Calculated properties

Compound	Symmetry	Case	Theory	Remark	ΔE_f [eV]
LiTi3Se6	P-3m1	neutral Ti vacancy (site 1 of 2), 30-atom cell, from the pure elements	rev-vdW-DF2	doubtful: it includes the strain energy of another functional's geometry	4.28
KCuNb2O6	R32	neutral O vacancy (3-fold site), 40-atom cell, from the pure elements	MACE-MPA-0 (machine-learned potential)	-	3.53
cubic titania	Fd-3m	neutral V_O, supercell of 24 atoms, under oxygen-rich conditions	DFT-LDA	doubtful: it includes the strain energy of another functional's geometry	6.74
mullite-type Bi2Al4O9	-	neutral V_Al (6-fold site), relative to the pure elements, supercell of 30 atoms	MACE-MPA-0 (machine-learned potential)	-	11.29
orthorhombic Ca3SnSe4	Pmmm	neutral F_i, relative to the pure elements, supercell of 32 atoms	DFT (r2SCAN)	-	-3.15
tetragonal LiRh2Si2	P4/mbm	neutral Li_Si, relative to the pure elements, supercell of 30 atoms	DFT (PBEsol)	doubtful: it includes the strain energy of another functional's geometry	0.17
tetragonal ordered Ge0.5Si0.5C	P-4m2	neutral Ge_Si, relative to the pure elements, supercell of 32 atoms	DFT (PBEsol)	doubtful: it includes the strain energy of another functional's geometry	1.18
rhombohedral AgInPt3O8	R3m	neutral V_O (site 4 of 4), relative to the pure elements, supercell of 26 atoms	DFT (PBEsol)	-	1.98
orthorhombic Na6AuCuO4	Cmmm	neutral V_Na (site 3 of 4), relative to the pure elements, supercell of 48 atoms	SevenNet-0 (machine-learned potential)	-	1.88
orthorhombic YNbSi4	Amm2	neutral V_Nb, relative to the pure elements, supercell of 30 atoms	DFT (PBE)	doubtful: it includes the strain energy of another functional's geometry	2.55
PtNiSi2	Pm	neutral Si vacancy (next to 2 Ni, 4 Pt and 4 Si), 24-atom cell, from the pure elements	DFT (r2SCAN)	-	0.63
B1 lead sulphide	-	neutral S_i, supercell of 32 atoms, under lead-rich conditions	PET-MAD-S 1.6 (machine-learned potential)	-	3.15
orthorhombic ordered W0.125Mo0.875N	Pmm2	neutral V_Mo (site 1 of 5), relative to the pure elements, supercell of 32 atoms	DFT (PBEsol)	-	1.41
monoclinic HfO2	P21/c	neutral O interstitial, 24-atom cell, O-rich	MACE-MPA-0+D3(BJ) (machine-learned potential)	-	1.64
monoclinic Mg4Zn3O7	C2/m	neutral V_Zn (site 2 of 2), relative to the pure elements, supercell of 56 atoms	MACE-MPA-0 (machine-learned potential)	-	1.76
wurtzite aluminium nitride	P63mc	neutral Al_i, supercell of 36 atoms, under aluminum-rich conditions	PET-OMat-S (machine-learned potential)	-	8.63
willemite-II trisilicon tetranitride	-	neutral H_i, supercell of 28 atoms, under silicon-rich conditions	DFT (PBEsol)	-	2.90
KO3Br	R3m	neutral O vacancy, 45-atom cell, from the pure elements	r²SCAN+D4	doubtful: it includes the strain energy of another functional's geometry	0.91
cubic In4AsN3	P-43m	neutral V_In, relative to the pure elements, supercell of 32 atoms	DFT (PBE)	-	1.62
rutile GeO2	P42/mnm	neutral Ge vacancy, 24-atom cell, O-rich	DFT (PBEsol)	doubtful: it includes the strain energy of another functional's geometry	6.30
trigonal TiSn2Se6	P-3m1	neutral V_Ti, relative to the pure elements, supercell of 36 atoms	rev-vdW-DF2	doubtful: it includes the strain energy of another functional's geometry	4.73
monoclinic zinc metasilicate	C2/m	neutral V_Si, relative to the pure elements, supercell of 30 atoms	AM05	doubtful: it includes the strain energy of another functional's geometry	13.29
tetragonal Li3AgBe4P4	I4mm	neutral Be_P (site 3 of 3), relative to the pure elements, supercell of 24 atoms	MACE-MPA-0 (machine-learned potential)	-	2.02
WGeSi	I4mm	neutral Ge vacancy, 27-atom cell, from the pure elements	SevenNet-l3i5 (machine-learned potential)	-	0.77
MgGeO3	C2/m	neutral O vacancy (next to 3 Ge and 1 Mg), 30-atom cell, from the pure elements	PBE+D3(BJ)	doubtful: it includes the strain energy of another functional's geometry	4.26
α-germanium(IV) nitride	-	neutral V_Ge (site 2 of 2), supercell of 28 atoms, under nitrogen-rich conditions	PBE+D3(BJ)	doubtful: it includes the strain energy of another functional's geometry	8.59
trigonal Pt3S2Se4	P-3m1	neutral V_Se (site 1 of 2), relative to the pure elements, supercell of 36 atoms	PBE+D3(BJ)	-	1.87
Mo2RuIrO8	Cmmm	neutral O vacancy (next to 1 Ir, 1 Mo and 1 Ru), 24-atom cell, from the pure elements	DFT (PBE)	-	3.27
B1 yttrium mononitride	-	neutral V_Y, supercell of 32 atoms, under nitrogen-rich conditions	DFT (PBE)	-	4.99
tetragonal K5Te3	I4/m	neutral V_K (6-fold site), supercell of 32 atoms, under potassium-rich conditions	SevenNet-l3i5 (machine-learned potential)	-	1.21
trigonal GeSi5C6	P3m1	neutral V_Si (site 3 of 5), relative to the pure elements, supercell of 48 atoms	PBEsol+D3(BJ)	doubtful: it includes the strain energy of another functional's geometry	7.53
monoclinic BiSb3Te6	Cm	neutral Bi_Te (next to 2 Sb), relative to the pure elements, supercell of 30 atoms	PBE+D3	doubtful: it includes the strain energy of another functional's geometry	0.07